r²SCAN gives an O atom (neighbours Ga at 1.84 Å (which has 5 O), Ga at 1.87 Å (5 O), Ga at 1.90 Å (3 O); 3.86 Å from the defect) at an O vacancy holding one H (charge 0; as H on metal; the missing O was bonded to 3 Ga; nearest metals Ga at 1.8 Å, Ga at 2.0 Å, Ga at 2.2 Å, Ga at 3.2 Å and Ga at 3.3 Å) in amorphous Ga2O3 (remark: not checked against measurements; a learned potential made the glass; this form is never the stable one in HSE06) an isotropic ¹⁷O hyperfine coupling of -53.3 MHz, a principal ¹⁷O hyperfine value (smallest in size) of -44.8 MHz, a principal ¹⁷O hyperfine value (middle in size) of -44.9 MHz and a principal ¹⁷O hyperfine value (largest in size) of -70.3 MHz. HSE06 on r²SCAN geometries predicts that an O atom (neighbours Ga at 1.85 Å (which has 4 O), Zn at 1.90 Å (4 O), Zn at 1.94 Å (4 O); 2.35 Å from the defect) at interstitial H (charge 0; as H on metal; nearest metals Zn at 1.8 Å, Zn at 1.8 Å, In at 2.7 Å, Ga at 2.9 Å and In at 3.1 Å) in low-density amorphous InGaZnO4 (4.75 g/cm³) (remark: a learned potential made the glass; the structure isn't a minimum in HSE06; this form is never the stable one in HSE06) has an isotropic ¹⁷O hyperfine coupling of -45.1 MHz, a principal ¹⁷O hyperfine value (smallest in size) of -24.6 MHz, a principal ¹⁷O hyperfine value (middle in size) of -24.9 MHz and a principal ¹⁷O hyperfine value (largest in size) of -85.9 MHz. LAK on r²SCAN geometries gives an O atom (neighbours Ga at 1.82 Å (which has 3 O), Ga at 1.88 Å (4 O), Zn at 2.01 Å (4 O); 1.62 Å from the defect) at an O vacancy (charge +1; the missing O was bonded to 3 Ga; nearest metals Ga at 1.5 Å, Ga at 2.2 Å, Ga at 2.6 Å, Zn at 3.3 Å and Ga at 3.3 Å) in amorphous gallium-zinc oxide (2:1 Ga:Zn) (remark: not checked against measurements; a learned potential made the glass; this form is never the stable one in HSE06) an isotropic ¹⁷O hyperfine coupling of -51.5 MHz, a principal ¹⁷O hyperfine value (smallest in size) of -41.6 MHz, a principal ¹⁷O hyperfine value (middle in size) of -42.1 MHz and a principal ¹⁷O hyperfine value (largest in size) of -70.9 MHz. HSE06 on r²SCAN geometries gives an O atom (neighbours Zn at 1.97 Å (which has 4 O), In at 2.08 Å (6 O), In at 2.08 Å (5 O); 2.38 Å from the defect) at interstitial H (charge 0; as H on metal; nearest metals Zn at 1.7 Å, Zn at 1.7 Å, In at 3.0 Å, Ga at 3.3 Å and Zn at 3.7 Å) in non-crystalline In–Ga–Zn oxide with [In]:[Ga]:[Zn] = 5:1:6 (remark: a learned potential made the glass; the structure isn't a minimum in HSE06; this form is never the stable one in HSE06) an isotropic ¹⁷O hyperfine coupling of -39.7 MHz, a principal ¹⁷O hyperfine value (smallest in size) of -17.0 MHz, a principal ¹⁷O hyperfine value (middle in size) of -17.3 MHz and a principal ¹⁷O hyperfine value (largest in size) of -84.7 MHz. r²SCAN predicts that an O atom (neighbours Ga at 1.89 Å (which has 4 O), Ga at 1.94 Å (4 O), In at 2.18 Å (5 O), Zn at 2.28 Å (4 O); 2.11 Å from the defect) at an O vacancy (charge +1; the missing O was bonded to 1 In, 1 Ga and 1 Zn; nearest metals Zn at 1.7 Å, Ga at 1.9 Å, In at 2.6 Å, Ga at 3.0 Å and Ga at 3.0 Å) in amorphous In-Ga-Zn oxide (In:Ga:Zn = 1:3:2) (remark: not checked against measurements; a learned potential made the glass; this form is never the stable one in HSE06) has an isotropic ¹⁷O hyperfine coupling of -74.4 MHz, a principal ¹⁷O hyperfine value (smallest in size) of -66.5 MHz, a principal ¹⁷O hyperfine value (middle in size) of -66.8 MHz and a principal ¹⁷O hyperfine value (largest in size) of -89.8 MHz. LAK on r²SCAN geometries predicts that an O atom (neighbours Zn at 1.88 Å (which has 3 O), Zn at 1.90 Å (4 O), In at 2.07 Å (5 O); H at 2.27 Å; 2.27 Å from the defect) at an O vacancy holding two H (charge +1; as two H on metals; the missing O was bonded to 1 In and 3 Zn; nearest metals Zn at 1.8 Å, Zn at 2.1 Å, In at 2.1 Å, Zn at 2.6 Å and Zn at 3.5 Å) in non-crystalline In–Ga–Zn oxide with [In]:[Ga]:[Zn] = 1:1:2 (remark: a learned potential made the glass; this form is never the stable one in HSE06) has an isotropic ¹⁷O hyperfine coupling of -20.2 MHz, a principal ¹⁷O hyperfine value (smallest in size) of -3.5 MHz, a principal ¹⁷O hyperfine value (middle in size) of -3.8 MHz and a principal ¹⁷O hyperfine value (largest in size) of -53.3 MHz. HSE06 on r²SCAN geometries gives an O atom (neighbours Ga at 1.86 Å (which has 3 O), Zn at 2.12 Å (5 O), In at 2.20 Å (5 O), In at 2.20 Å (6 O); 2.69 Å from the defect) at an O vacancy (charge +1; the missing O was bonded to 2 Ga and 1 Zn; nearest metals Ga at 1.6 Å, Ga at 1.9 Å, Zn at 2.1 Å, Zn at 3.0 Å and In at 3.2 Å) in non-crystalline In–Ga–Zn oxide with [In]:[Ga]:[Zn] = 2:1:2 (remark: not checked against measurements; a learned potential made the glass; this form is never the stable one in HSE06) an isotropic ¹⁷O hyperfine coupling of -43.9 MHz, a principal ¹⁷O hyperfine value (smallest in size) of -34.9 MHz, a principal ¹⁷O hyperfine value (middle in size) of -35.3 MHz and a principal ¹⁷O hyperfine value (largest in size) of -61.4 MHz. HSE06 on r²SCAN geometries gives an O atom (neighbours In at 2.11 Å (which has 4 O), In at 2.18 Å (6 O), In at 2.24 Å (6 O), In at 2.49 Å (7 O); 3.71 Å from the defect) at an O vacancy (charge +1; the missing O was bonded to 4 In; nearest metals In at 2.2 Å, In at 2.3 Å, In at 2.4 Å and In at 2.7 Å) in non-crystalline In–Ga–Zn oxide with [In]:[Ga]:[Zn] = 10:1:1 (remark: not checked against measurements; a learned potential made the glass; it may ionize in a larger cell; this form is never the stable one in HSE06) an isotropic ¹⁷O hyperfine coupling of -25.7 MHz, a principal ¹⁷O hyperfine value (smallest in size) of -18.9 MHz, a principal ¹⁷O hyperfine value (middle in size) of -19.1 MHz and a principal ¹⁷O hyperfine value (largest in size) of -39.1 MHz. HSE06 on r²SCAN geometries gives an O atom (neighbours Zn at 1.95 Å (which has 4 O), Zn at 1.98 Å (3 O), Zn at 2.03 Å (4 O), Zn at 2.11 Å (4 O); 2.7 Å from the defect) at an O vacancy holding two H (charge +1; as two H on metals; the missing O was bonded to 1 In and 3 Zn; nearest metals Zn at 2.0 Å, Zn at 2.1 Å, In at 2.2 Å, Zn at 2.8 Å and Zn at 3.3 Å) in non-crystalline In–Ga–Zn oxide with [In]:[Ga]:[Zn] = 3:1:1 (remark: a learned potential made the glass; the structure isn't a minimum in HSE06; this form is never the stable one in HSE06) an isotropic ¹⁷O hyperfine coupling of -10.6 MHz, a principal ¹⁷O hyperfine value (smallest in size) of 4.2 MHz, a principal ¹⁷O hyperfine value (middle in size) of 4.3 MHz and a principal ¹⁷O hyperfine value (largest in size) of -40.3 MHz. LAK on r²SCAN geometries predicts that an O atom (neighbours Zn at 2.05 Å (which has 4 O), In at 2.12 Å (5 O), In at 2.12 Å (6 O), Zn at 2.16 Å (5 O); 2.39 Å from the defect) at an O vacancy holding two H (charge +1; as two H on metals; the missing O was bonded to 2 In and 2 Zn; nearest metals Zn at 1.9 Å, In at 2.1 Å, In at 2.3 Å, Zn at 3.0 Å and Zn at 3.4 Å) in amorphous indium-zinc oxide (1:2 In:Zn) (remark: a learned potential made the glass; this form is never the stable one in HSE06) has an isotropic ¹⁷O hyperfine coupling of -32.4 MHz, a principal ¹⁷O hyperfine value (smallest in size) of -16.6 MHz, a principal ¹⁷O hyperfine value (middle in size) of -16.8 MHz and a principal ¹⁷O hyperfine value (largest in size) of -63.7 MHz. r²SCAN gives an O atom (neighbours Ga at 1.90 Å (which has 3 O), Zn at 1.96 Å (4 O), Zn at 1.97 Å (4 O), Zn at 2.13 Å (3 O); 2.84 Å from the defect) at an O vacancy holding one H (charge 0; as H on metal; the missing O was bonded to 2 Ga and 2 Zn; nearest metals Ga at 1.6 Å, Ga at 1.7 Å, Zn at 2.1 Å, Zn at 2.4 Å and Zn at 2.9 Å) in amorphous gallium-zinc oxide (1:1 Ga:Zn) (remark: not checked against measurements; a learned potential made the glass; this form is never the stable one in HSE06) an isotropic ¹⁷O hyperfine coupling of -111 MHz, a principal ¹⁷O hyperfine value (smallest in size) of -97.0 MHz, a principal ¹⁷O hyperfine value (middle in size) of -97.0 MHz and a principal ¹⁷O hyperfine value (largest in size) of -139 MHz. LAK on r²SCAN geometries predicts that an O atom (neighbours Zn at 1.94 Å (which has 3 O), Zn at 2.01 Å (5 O), Zn at 2.01 Å (4 O), Zn at 2.06 Å (4 O); 2.79 Å from the defect) at an O vacancy (charge +1; the missing O was bonded to 4 Zn; nearest metals Zn at 1.8 Å, Zn at 1.9 Å, Zn at 2.4 Å, Zn at 3.0 Å and Zn at 3.1 Å) in amorphous gallium-zinc oxide (1:5 Ga:Zn) (remark: not checked against measurements; a learned potential made the glass; this form is never the stable one in HSE06) has an isotropic ¹⁷O hyperfine coupling of -40.0 MHz, a principal ¹⁷O hyperfine value (smallest in size) of -31.3 MHz, a principal ¹⁷O hyperfine value (middle in size) of -31.4 MHz and a principal ¹⁷O hyperfine value (largest in size) of -57.3 MHz.